DFT results

amorphous indium-gallium oxide (1:5 In:Ga), O atom (neighbours Ga at 1.81 Å (which has 4 O), Ga at 1.82 Å (4 O), In at 2.13 Å (6 O)), defect-free, quenched sample 4
functional: r²SCAN ΔSCF
remark: not checked against measurements; a learned potential made the glass
O 1s XPS binding energy shift vs. the mean over O atoms in the defect-free film: -0.09 eV

bilayer of a-Al2O3 on top of a-InGaZn4O7, O atom (bonded to 1 Ga at 1.89 Å and 3 Zn at 1.91 to 2.08 Å; 2.9 Å from the defect's centre; 3.8 Å into the amorphous InGaZn4O7 from the interface) at an O vacancy (charge 0; 1.0 Å into the amorphous InGaZn4O7 from the interface) in a stack
functional: PBEsol ΔSCF on HSE06 geometries
remark: atoms' shifts narrowly missed their lab check; one small model of the interface; includes a wider rearrangement of the stack; atoms move off their sites
O 1s CLS vs. mean BE inside defect-free a-InGaZn4O7: 0.47 eV
O 1s core-level shift in the initial-state approximation, relative to the average for atoms inside the amorphous InGaZn4O7 in the absence of the defect: 0.33 eV
total minus initial-state O 1s BE shift, both measured from the mean line inside the amorphous InGaZn4O7 with the defect absent: 0.14 eV

rutile titania (space group P4_2/mnm), rhenium substituting for titanium, charge +3, atom: O with 1 Re at 1.86 Å and 2 Ti at 2.10 to 2.12 Å, 1.9 Å from the defect
functional: r²SCAN ΔSCF
remark: such values missed their lab check
O 1s binding energy shift with respect to the pristine bulk: 0.69 eV
initial-state contribution to the O 1s core-level shift relative to the perfect crystal: 0.95 eV
ΔEB(O 1s) due to final-state effects (vs. the pristine host): -0.26 eV

amorphous In-Ga-Zn oxide (In:Ga:Zn = 3:1:1), O atom (neighbours Ga at 1.82 Å (which has 4 O), In at 2.11 Å (6 O), In at 2.19 Å (5 O)), defect-free, quenched sample 7
functional: HSE06 ΔSCF on r²SCAN geometries
remark: not checked against measurements; a learned potential made the glass
O 1s XPS binding energy shift vs. the mean over O atoms in the defect-free film: 0.63 eV